Computed values

Calculations on 1,2,4-triazole adsorbed on bare RuO2(110) (coverage 0.85 per nm², intact) with rev-vdW-DF2 yield a shortest N(adsorbate)-Ru(surface) bond length of 2.12 angstrom. With rev-vdW-DF2, we obtain for SiH3(NMe2) adsorbed on bare RuAl(110) (coverage 1.00 per nm², intact) (remark: at best metastable, as a reacted form is lower in r2SCAN+rVV10) a shortest N(adsorbate)-Ru(surface) bond length of 2.32 angstrom. With rev-vdW-DF2, we obtain for NHNH adsorbed on the Ru(0001) surface precovered with 11.8 × 10^14 O atoms/cm² (1.02 nm² cell) a shortest adsorbate-to-substrate N–Ru bond distance of 2.05 angstrom, a r(N–H) within the adsorbate of 1.03 angstrom and an intra-adsorbate N–N bond length of 1.37 angstrom.